Crystal  System  Method  Remark  Lattice thermal conductivity at room temperature with defect scattering from force-constant changes only [W/mK]
zinc blende SiC  Ga dopant on a C site, q = +2, S = 3/2, without phonon–carrier scattering, n_def = 1×10²⁰ cm⁻³  HSE06 (partly with r²SCAN force constants) + T-matrix and Boltzmann transport  the same calculation in r2SCAN missed its lab check on dopants that give free carriers; the defect's scattering is probably a little low; leaves out scattering by the defect's spin or reorientation; may not be converged in the phonon mesh; from a small supercell, whose images affect the defect strongly  272